Computed values

compound	space group	system	functional	remark	result
rhombohedral barium titanium oxide	-	K interstitial, chemical potentials referenced to the elemental phases	r2SCAN with HSE06 band edges	a lower state may be missing; not checked against measurements	defect formation energy at mid-gap 5.05 eV; ground-state defect charge for EF − EV = Eg/2 1 e
monoclinic zirconium oxide	P2_1/c	N interstitial, chemical potentials referenced to the elemental phases	rev-vdW-DF2 with HSE06 band edges	a lower state may be missing; not checked against measurements	defect formation energy at mid-gap 3.99 eV; ground-state defect charge for EF − EV = Eg/2 -1 e
YAl3N4	Cm	Sb substituting for Y, ordered structure, atoms exchanged with the bulk elements	rev-vdW-DF2 with HSE06 band edges	not checked against measurements	defect formation energy at mid-gap 3.59 eV; ground-state defect charge for EF − EV = Eg/2 2 e
alpha-tellurium(IV) oxide	P4_12_12	Al substituting for Te, chemical potentials referenced to the elemental phases	r2SCAN with HSE06 band edges	not checked against measurements	defect formation energy at mid-gap -4.42 eV; ground-state defect charge for EF − EV = Eg/2 -1 e
1T-hafnium disulphide	-	W interstitial, chemical potentials referenced to the elemental phases	r2SCAN+rVV10 with HSE06 band edges	a lower state may be missing; not checked against measurements	defect formation energy at mid-gap 0.83 eV; ground-state defect charge for EF − EV = Eg/2 2 e
wurtzite GaN	P63mc	interstitial K, with the pure elements as reservoirs	rev-vdW-DF2 with HSE06 band edges	a lower state may be missing; not checked against measurements	defect formation energy at mid-gap 7.23 eV; ground-state defect charge for EF − EV = Eg/2 1 e
t-tellurium	-	F on a lattice site, chemical potentials referenced to the elemental phases	r2SCAN+rVV10 with HSE06 band edges	an unsure finite-size correction; not checked against measurements	defect formation energy at mid-gap -1.61 eV; ground-state defect charge for EF − EV = Eg/2 -1 e
alpha-Si3N4	P31c	Zn on Si's site, on the 6c site with 4 N neighbours at a mean 1.73 Å, with the pure elements as reservoirs	rev-vdW-DF2 with HSE06 band edges	not checked against measurements	defect formation energy at mid-gap 3.24 eV; ground-state defect charge for EF − EV = Eg/2 -2 e
rutile germanium oxide	P4_2/mnm	Al substituting for Ge, chemical potentials referenced to the elemental phases	rev-vdW-DF2 with HSE06 band edges	not checked against measurements	defect formation energy at mid-gap -3.01 eV; ground-state defect charge for EF − EV = Eg/2 -1 e
gallium(III) antimonide	-	C interstitial, chemical potentials referenced to the elemental phases	rev-vdW-DF2 with HSE06 band edges	an unsure finite-size correction; a lower state may be missing; not converged with the cell's size; not checked against measurements	defect formation energy at mid-gap 4.22 eV; ground-state defect charge for EF − EV = Eg/2 0.00 e
hexagonal lanthanum(III) oxide	P-3m1	W interstitial, chemical potentials referenced to the elemental phases	rev-vdW-DF2 with HSE06 band edges	a lower state may be missing; not checked against measurements	defect formation energy at mid-gap 4.13 eV; ground-state defect charge for EF − EV = Eg/2 3 e
HfZrO4	Cmmm	Mg on Zr's site, with the pure elements as reservoirs	HSE06	a hybrid suits this metal reservoir poorly; not checked against measurements	defect formation energy at mid-gap 4.21 eV; ground-state defect charge for EF − EV = Eg/2 -2 e; formation energy at the VBM for charge state -2 9.53 eV
GeSi3	P-4m2	Ir substituting for Si, ordered alloy, Wyckoff 1c, site coordination 4 Si, d_avg = 2.36 Å, all Δμ = 0 vs. the pure elements	r2SCAN with HSE06 band edges	not checked against measurements	defect formation energy at mid-gap 0.31 eV; ground-state defect charge for EF − EV = Eg/2 1 e
ZnInGaO4	R3m	interstitial F, with the pure elements as reservoirs	r2SCAN with HSE06 band edges	a lower state may be missing; not checked against measurements	defect formation energy at mid-gap -0.03 eV; ground-state defect charge for EF − EV = Eg/2 -1 e
tetragonal hafnium dioxide	-	Y substituting for Hf, chemical potentials referenced to the elemental phases	rev-vdW-DF2 with HSE06 band edges	not checked against measurements	defect formation energy at mid-gap 0.17 eV; ground-state defect charge for EF − EV = Eg/2 -1 e
c-boron monoarsenide	-	C interstitial, chemical potentials referenced to the elemental phases	HSE06	a lower state may be missing; not checked against measurements	defect formation energy at mid-gap 5.76 eV; ground-state defect charge for EF − EV = Eg/2 0.00 e; formation energy at the VBM for charge state +1 4.97 eV; formation energy at the VBM for charge state 0 5.76 eV; formation energy at the VBM for charge state -1 6.79 eV
wurtzite cadmium(II) sulfide	P6_3mc	In substituting for Cd, chemical potentials referenced to the elemental phases	HSE06	not checked against measurements	defect formation energy at mid-gap -0.34 eV; ground-state defect charge for EF − EV = Eg/2 1 e; formation energy at the VBM for charge state +1 -1.46 eV
HfSiO4	I41/amd	interstitial Zn, with the pure elements as reservoirs	rev-vdW-DF2 with HSE06 band edges	a lower state may be missing; not checked against measurements	defect formation energy at mid-gap 3.54 eV; ground-state defect charge for EF − EV = Eg/2 2 e
indium(III) nitride	-	Zn interstitial, chemical potentials referenced to the elemental phases	r2SCAN with HSE06 band edges	an unsure finite-size correction; a lower state may be missing; not checked against measurements	defect formation energy at mid-gap 0.35 eV; ground-state defect charge for EF − EV = Eg/2 2 e
α-aluminium oxide	-	Ti interstitial, chemical potentials referenced to the elemental phases	r2SCAN with HSE06 band edges	a lower state may be missing; the guest may have taken a host atom's site; an unsure finite-size correction; not checked against measurements	defect formation energy at mid-gap 4.01 eV; ground-state defect charge for EF − EV = Eg/2 3 e
2H-molybdenum(IV) sulfide	P6_3/mmc	Si interstitial, chemical potentials referenced to the elemental phases	rev-vdW-DF2 with HSE06 band edges	a lower state may be missing; not checked against measurements	defect formation energy at mid-gap 2.91 eV; ground-state defect charge for EF − EV = Eg/2 2 e
GeAsSe	Pnna	O substituting for Se, chemical potentials referenced to the elemental phases	rev-vdW-DF2 with HSE06 band edges	not checked against measurements	defect formation energy at mid-gap -1.61 eV; ground-state defect charge for EF − EV = Eg/2 0.00 e
zeta-niobia	-	C substituting for O, site 8f (2 Nb, ⟨d⟩ = 1.94 Å), chemical potentials of the pure elements	r2SCAN with HSE06 band edges	a lower state may be missing; an unsure finite-size correction; not checked against measurements	defect formation energy at mid-gap 0.87 eV; ground-state defect charge for EF − EV = Eg/2 6 e
cubic yttrium(III) oxide	Ia-3	Cu interstitial, chemical potentials referenced to the elemental phases	HSE06	a lower state may be missing; not checked against measurements	defect formation energy at mid-gap 2.09 eV; ground-state defect charge for EF − EV = Eg/2 1 e; formation energy at the VBM for charge state +3 -2.36 eV; formation energy at the VBM for charge state +2 -2.07 eV; formation energy at the VBM for charge state +1 -0.74 eV